Q: What does SCAN+rVV10 give for AlAgY (C2/m, No. 12)?
A: The formation energy is -0.53 eV/atom.

Q: What does r2SCAN give for InCrTe4 (P2/m, No. 10) (lattice parameters set to CrAuTe4 values)?
A: The density of states within about 0.4 eV of the Fermi level is 0.517 states/eV per atom and the largest spin moment on one atom is 3.100 μB.